[optB88-vdW//rev-vdW-DF2] reaction AlH(Cp)* → AlH* + (Cp)* on Al/Cu-terminated η2-CuAl(001) (axes b < c < a) (remark: this method puts whole depositions too far uphill): reaction energy (each species adsorbed separately) = -0.34 eV
[r2SCAN+rVV10] a shorted capacitor of polar (Pca21) Hf0.5Zr0.5O2 (001) between RuAl(110) electrodes, 8 cation planes thick, ordered alloy, CsCl-type RuAl strained to fit the film, abrupt single-domain model, polarization counted from cubic fluorite, with 1/2 O removed and 1/2 F added for each outermost cation at its top interface, polarized toward the top interface, at the interface that the polarization points toward (remark: not checked against measurements; the film reconstructed here): areal density of contacts from the film's Zr to the electrode's Al = 7.6 per nm², shortest length of contacts from the film's Zr to the electrode's Al = 2.86 Å, mean length of contacts from the film's Zr to the electrode's Al = 3.23 Å, areal density of contacts from the film's Hf to the electrode's Al = 5.0 per nm², shortest length of contacts from the film's Hf to the electrode's Al = 2.88 Å, mean length of contacts from the film's Hf to the electrode's Al = 3.05 Å
[r2SCAN+rVV10] GaEt3 adsorbed on 4H-SiC(0001), with one H on each top Si atom, undissociated, 1.02 molecules/nm²: deformation energy of the surface = 0.00 eV, deformation energy of the adsorbate = 0.01 eV, interaction energy of the deformed adsorbate and surface = -0.54 eV, nonlocal dispersion term of the adsorption energy = -0.43 eV
[RPBE//rev-vdW-DF2] N2O* → NO* + N* on Rh(111) already carrying 6.0 × 10¹⁴ Cl adatoms/cm², lateral cell area: 1.01 nm² (remark: not checked against measurements): reaction energy (each species adsorbed separately) = -0.51 eV
[RPBE at r2SCAN's lattice] zinc-blende GaP in F-43m, Si on Ga's site next to Te on P's site, charge 0, C3v symmetry, local vibrational mode: the highest of 3, 2-fold degenerate: harmonic wavenumber (64-site cell, one k-point) = 454 cm-1
[rev-vdW-DF2] adsorbed HCO on the iridium (211) surface already bearing 1.6 methylcyclopentadienyl groups per square nanometer, lateral cell area: 1.82 nm² (remark: this method missed its lab check on clean surfaces): formation energy (against CH4(g), H2O(g) and H2(g)) = 0.64 eV
[rev-vdW-DF2] the reaction AlH2(dmap)* → AlH2* + dmap* on Al-terminated NiAl(100), dmap: 1-dimethylamino-2-propoxide (remark: this method puts whole depositions too far uphill): reaction energy (each species adsorbed separately) = 0.36 eV
[PW6B95-D3(BJ)//ωB97X-D3(BJ) (ωB97X-V for some structures)] gas-phase ligand-exchange reaction MoBr4 + Al(CH3)3 → Mo(CH3)Br3 + Al(CH3)2Br (remark: not checked against measurements; one step's saddle wasn't found in DFT): transition-state enthalpy at 298 K (relative to the separated reactants, triplet path, step 2 of 2) = -80.3 kJ/mol